formula  symmetry  method  result
Sc2Mg2AuCd3  P-4m2  DFT-r2SCAN  nearest neighbours (Sc–Au) 2.92 Å; nearest neighbours (Sc–Cd) 2.92 Å; nearest neighbours (Mg–Au) 2.94 Å; nearest neighbours (Mg–Cd) 2.94 Å
Ti4Rh5Ga  P4/mmm  DFT-r2SCAN  nearest neighbours (Rh–Ga) 2.65 Å; nearest neighbours (Ti–Rh) 2.65 Å
Ca12MgCu6  Im-3  DFT-r2SCAN  nearest neighbours (Cu–Cu) 2.37 Å; nearest neighbours (Ca–Cu) 2.92 Å; nearest neighbours (Ca–Mg) 3.71 Å
Hf7As4  C2/m  DFT-r2SCAN  nearest neighbours (Hf–As) 2.63 Å